Computed values

compound  theory  spin moment of Ir [μB]
B2 IrY  HSE06  0.30